BeZnSeTe (No. 119) was studied in DFT-r2SCAN, where its harmonic mean of the directional hole effective masses equals 0.302 mₑ and its total energy with respect to the Pmm2-ordered phase equals 6.511 meV per atom.
Within DFT-r2SCAN, HfV2C2 (No. 44) is found to have a calculated density of 8.565 g/cm^3 and an average distance from each atom to its closest neighbor of 2.042 angstrom.